Computed values

formula  space group  theory  result
monoclinic C17H12N2O3  Cc, monoclinic  r²SCAN+rVV10 shifted to the HSE06 gap  refractive index at 589 nm (at 34° from c) 1.63; refractive index at 589 nm (along b) 2.01; refractive index at 589 nm (at 18° from a) 2.38
monoclinic Ba2GeSe2S2  P21/m, monoclinic  r²SCAN+rVV10 shifted to the HSE06 gap  refractive index at 589 nm (nearly perpendicular to the bc plane) 2.40; refractive index at 589 nm (at 5° from c) 2.42; refractive index at 589 nm (along b) 2.54
Na2UGeSe4  P2/m  r²SCAN+rVV10 shifted to the HSE06 gap  refractive index at 589 nm (nearly perpendicular to the ab plane) 2.65; refractive index at 589 nm (at 4° from a) 3.05; refractive index at 589 nm (along b) 3.25
monoclinic K2Cd3Br8 (potassium cadmium bromide)  C2/m, monoclinic  r²SCAN+rVV10 shifted to the HSE06 gap  refractive index at 589 nm (nearly perpendicular to the bc plane) 1.85; refractive index at 589 nm (at 3° from c) 1.86; refractive index at 589 nm (along b) 1.86
monoclinic Sr2PbZrO6 (strontium lead zirconium oxide)  P21/c, monoclinic  r²SCAN shifted to the HSE06 gap  refractive index at 589 nm (perpendicular to the ab plane) 2.09; refractive index at 589 nm (along b) 2.10; refractive index at 589 nm (along a) 2.11
orthorhombic Ga2SiF6  Pnnm, orthorhombic  r²SCAN shifted to the HSE06 gap  refractive index at 589 nm (along a) 1.60; refractive index at 589 nm (along b) 1.68; refractive index at 589 nm (along c) 1.61
triclinic CuMg2IrO6 (copper magnesium iridium oxide)  P1, triclinic  r²SCAN shifted to the HSE06 gap  refractive index at 589 nm (nearly perpendicular to the ac plane) 3.08; refractive index at 589 nm (at 12° from a) 3.60; refractive index at 589 nm (at 12° from c) 4.25
FrIF6  R-3  r²SCAN shifted to the HSE06 gap with spin–orbit coupling  refractive index at 589 nm (across c) 1.69; refractive index at 589 nm (along c) 1.70